First-principles data

r²SCAN predicts that Ga27As25N2 (space group R3m) has a n(As 4p) per atom summed over filled states of 3.6, a normalized first moment of the occupied As 4p projected density of states about EF of -3.06 eV, a n(N 2p) per atom summed over filled states of 4.1 and a normalized first moment of the occupied N 2p projected density of states about EF of -4.43 eV.
r²SCAN predicts that CoRh4 (space group R-3m) has a magnetic moment per atom of 0.49 Bohr magnetons per atom.
r²SCAN predicts that BaPtIn6 (space group P4/mmm, tetragonal) has an energy width ΔE of the hyperbolic window of 0.00 eV and an avg. Im ε_inter for λ from 800 to 2500 nm of 33.
r²SCAN predicts that AgPdAuO4 (space group Imma, orthorhombic) has a K/μ of 5.60, a speed of sound (longitudinal) of 4.25 km s⁻¹, a transverse sound velocity of 1.61 km s⁻¹, a Debye sound velocity vD of 1.83 km s⁻¹, a Debye temperature θD of 230 K and a κph,min of 0.74 W m⁻¹ K⁻¹.
r²SCAN predicts that La6AuZn5 (space group Immm, orthorhombic) has a mean Bader atomic volume of lanthanum of 25.2 Å^3, a mean Bader atomic volume of gold of 32.7 Å^3 and a mean Bader atomic volume of zinc of 26.9 Å^3.
r²SCAN+U gives FePO4·H2O (space group C2/c, monoclinic) an average Bader charge of Fe of 2.03 e, an average Bader charge of H of 0.66 e, an average Bader charge of P of 3.89 e and an average Bader charge of O of -1.45 e.
r²SCAN gives Na4PdGeO6 (space group C2, monoclinic) an energy spacing of the two uppermost valence bands of 0.19 eV.
HSE06 predicts that vanadium dioxide (space group Pbca, orthorhombic) has a theoretical VBM–CBM gap of 1.86 eV. When VO2 (P21/c) is measured, the band gap is 0.6 eV (298 K).